C10H8N4O3S [No. 4] / r2SCAN+rVV10 / formation enthalpy: -0.2 eV per atom
Ti5RuRh4 [No. 123] / r2SCAN / formation enthalpy: -0.8 eV per atom
Nb2CoZn3 [P63/mmc] / r2SCAN / formation enthalpy: -0.2 eV per atom
U2Ni3PtSi4 [No. 115] / r2SCAN / formation enthalpy: -0.8 eV per atom
CaBiVO5 [No. 14] / r2SCAN / formation enthalpy: -2.5 eV per atom
Rb3Li(SeO3)2 [No. 164] / r2SCAN / formation enthalpy: -1.6 eV per atom
ScNbPd2Sn2 [Pmn21] / r2SCAN / formation enthalpy: -0.7 eV per atom
K2CeSi6O15 [No. 15] / r2SCAN / formation enthalpy: -3.0 eV per atom
Cs2PaUSe6 [No. 225] / r2SCAN+rVV10 / formation enthalpy: -1.6 eV per atom
Fr2NaRhF6 [Fm-3m] / r2SCAN / formation enthalpy: -2.6 eV per atom
LiPuO2 [No. 14] / r2SCAN / formation enthalpy: -2.9 eV per atom
RbSrInCl6 [P-31c] / r2SCAN+rVV10 / formation enthalpy: -2.1 eV per atom
Sc5Pt2Ga5 [No. 12] / r2SCAN / formation enthalpy: -0.9 eV per atom
CsGdMgS3 [No. 63] / r2SCAN+rVV10 / formation enthalpy: -2.0 eV per atom
La2C [No. 64] / r2SCAN+rVV10 / formation enthalpy: -0.2 eV per atom
AcZnPa2N5 [No. 140] / r2SCAN / formation enthalpy: -1.5 eV per atom